[r2SCAN molecular dynamics] WS₂, S recoil, 2H, struck atom bonded to 3 W, 168-atom supercell, T = 0 K, r2SCAN+rVV10 lattice, kick direction near 3° off [112̄0], 47° from pointing at a bonded neighbour, straight-line path 0.2 Å from the S atom 3.2 Å in front, one run after a 24.8 eV kick: residual S vacancy count = 1, residual W vacancy count = 0.00, final count of defect atoms (interstitials + shifted atoms + antisites) = 1, number of atoms relocated to another lattice site of their own species = 1, final PKA displacement = 3.1 Å